rVV10 predicts that SiTeBr₂ (No. 12) has a heat of formation of -0.2 eV atom⁻¹. SevenNet-l3i5 (machine-learned potential) gives LiNbBr₆ (No. 148) a mean atomic volume of 30 A^3/atom. PBEsol predicts that Sc2InN3 (P4/mmm) has a lattice parameter along the a axis of 3.197 angstrom, a length of lattice vector c of 13.68 angstrom, a ρ of 5.861 g/cm3, an average nearest-neighbor distance of 2.234 angstrom, a shortest N–neighbor distance in the first coordination shell of 2.185 angstrom and a maximum distance from N to its first-shell neighbors of 2.339 angstrom. vdW-DF-cx gives Co₃NiGe₂ (No. 6) (+4.5% shear strain between [100] and [010]) a D(E) averaged from about 0.4 eV below to about 0.4 eV above EF of 1.006 states/eV per atom, a DOS spin polarization near EF of -16.41 % and a largest local magnetic moment (spin contribution) of 0.490 μ_B. PBEsol gives silicon diselenide (No. 5) (-1% biaxial strain in the (001) plane) (remark: doubtful) an electron effective mass m* of 0.53 m_0. revPBE gives CsTiICl2 (P4/mmm) a D(E) averaged from about 0.2 eV below to about 0.2 eV above EF of 0.835 states/eV per atom, a DOS spin polarization near EF of 100 % and a largest local magnetic moment (spin contribution) of 1.824 μ_B. PET-OMAD-S (machine-learned potential) predicts that SnSiC₂ (No. 160) has a mean atomic volume of 13 A^3/atom. r²SCAN gives gold(I) iodide (No. 216) a calculated band gap of 0.0 eV. PBE predicts that NbWSi₄ (No. 38) has a lattice parameter along the a axis of 4.138 angstrom, a unit-cell edge length b of 3.292 angstrom, a length of lattice vector c of 12.76 angstrom, a ρ of 7.435 g/cm3, an average nearest-neighbor distance of 2.631 angstrom and a shortest Nb–neighbor distance in the first coordination shell of 2.694 angstrom. r²SCAN predicts that zinc-blende cadmium selenide (No. 216) has a K0 of 52 GPa. When CdSe (P63mc) is measured, the bulk modulus is 54 GPa (polycrystal, 298 K). PBEsol gives SnGeC6 (P-42m) a lowest zone-center optical phonon frequency (negative if imaginary) of 204.7 cm⁻¹. PW91 predicts that a sheet of VZrS₂Se₂ has a net magnetization of 0.2 μB/atom. r²SCAN predicts that SrPbHf₂O₆ (No. 123) (remark: doubtful) has a heat of formation of -3.3 eV atom⁻¹. PBE predicts that CaLaAlO₄ (No. 107) (+2% biaxial strain in the (110) plane) has a lattice parameter along the a axis of 3.749 angstrom, a length of lattice vector c of 12.62 angstrom, a ρ of 5.058 g/cm3, an average nearest-neighbor distance of 2.096 angstrom, a shortest O–neighbor distance in the first coordination shell of 1.884 angstrom and a maximum distance from O to its first-shell neighbors of 2.359 angstrom. PBE0@PBE gives LiAgClBr (P4/mmm) (+1.2% biaxial strain in the (100) plane) a calculated band gap of 3.4 eV. MACE-MPA-0 (machine-learned potential) predicts that a sheet of BiSbSeTe₂ (+1.6% uniaxial strain in its plane, at right angles to a shortest lattice vector) (remark: without LO-TO splitting) has a highest Γ-point phonon frequency of 190 cm⁻¹. PBEsol gives La₃Ga₂Al₂Cl (No. 8) (+1.6% uniaxial strain along [010], other dimensions held) a calculated band gap of 0.0 eV. PBE gives Al₂SbAs (No. 31) an electron effective mass m* of 0.41 m_0. MACE-MPA-0 (machine-learned potential) predicts that MoGe (No. 198) (+2% biaxial strain in the (001) plane) has a mean atomic volume of 16 A^3/atom. PBEsol gives rutile niobium dioxide a ρ of 5.941 g/cm3, an average nearest-neighbor distance of 2.010 angstrom, a lattice parameter along the a axis of 4.920 angstrom, a length of lattice vector c of 2.884 angstrom and a mean bond length between the Nb site and its 6 nearest neighbours of 2.042 angstrom. Measurements on it find a density of 5.9 g/cm³ (rutile type) and a = 4.84 Å (rutile). PBEsol predicts that CoAg (No. 166) (spins ferromagnetic) has a net magnetization of 0.8 μB/atom. LDA predicts that GeSiS2Se2 (P1) (P1 order with 67% unlike pairs) has a mean atomic volume of 23 A^3/atom. PBEsol gives MgIr2Al (Fm-3m) a mean atomic volume of 14 A^3/atom. PBE+D3(BJ) gives ZrPtS₄ (No. 10) (-3% biaxial strain in the (100) plane) a lattice parameter along the a axis of 5.746 angstrom, a unit-cell edge length b of 3.501 angstrom, a length of lattice vector c of 5.653 angstrom, a ρ of 6.063 g/cm3, an average nearest-neighbor distance of 2.441 angstrom and a shortest S–neighbor distance in the first coordination shell of 2.410 angstrom.